First-principles data

monoclinic InSe, 2D form, 2-layer slab by PBE+D3(BJ) -> mean distance to the nearest neighbour 2.681 Å, height between the outermost atoms 7.922 Å, mean spacing of the layers 4.619 Å
AgGaTe2 [I-42d], (110) surface, 6.7 Å film by PBEsol -> mean distance to the nearest neighbour 2.608 Å, distance between the film's outermost nuclei 5.237 Å, shortest distance between two atoms 2.531 Å
Li2LuBiS4 [C2/m], (010) slab, slab thickness = 5.8 Å by PBEsol -> mean distance to the nearest neighbour 2.551 Å, distance between the film's outermost nuclei 4.013 Å, shortest distance between two atoms 2.479 Å
ordered InSe0.5S0.5 [Cm], 2D form, 1L nanosheet by PBE+D3(BJ) -> mean distance to the nearest neighbour 2.579 Å, height between the outermost atoms 5.516 Å, lattice constant a 3.953 Å, lattice constant b 20.49 Å
RuCoSi2 [P21], (100) surface, 4.6 Å film by PBE -> mean distance to the nearest neighbour 2.327 Å, distance between the film's outermost nuclei 3.356 Å, shortest distance between two atoms 2.316 Å
C14 HfAl2 [P63/mmc], (10-10) slab, slab thickness = 9.0 Å by PBEsol -> mean distance to the nearest neighbour 2.705 Å, distance between the film's outermost nuclei 8.002 Å, shortest distance between two atoms 2.457 Å
ordered Mg0.8Zn0.2O [I4/m], (110) slab, slab thickness = 9.4 Å by PBEsol -> mean distance to the nearest neighbour 2.016 Å, distance between the film's outermost nuclei 8.642 Å, shortest distance between two atoms 1.942 Å
2H-Au, (0001) slab, slab thickness = 21.9 Å by PBEsol -> mean distance to the nearest neighbour 2.877 Å, distance between the film's outermost nuclei 19.28 Å, shortest distance between two atoms 2.877 Å
MgHgZnTe3 [Imm2], (100) surface, 8.9 Å film by PBEsol -> mean distance to the nearest neighbour 2.683 Å, distance between the film's outermost nuclei 7.372 Å, shortest distance between two atoms 2.592 Å
Si2CGe [Cm], (010) surface, 8.6 Å film by PBE -> mean distance to the nearest neighbour 2.005 Å, distance between the film's outermost nuclei 8.324 Å, shortest distance between two atoms 1.793 Å
Fe3Al [Fm-3m], (110) surface, 8.1 Å film by PBE -> mean distance to the nearest neighbour 2.459 Å, distance between the film's outermost nuclei 6.536 Å, shortest distance between two atoms 2.410 Å
TaNb2CN2 [Imm2], (010) surface, 6.6 Å film by PBE -> mean distance to the nearest neighbour 2.143 Å, distance between the film's outermost nuclei 4.740 Å, shortest distance between two atoms 2.033 Å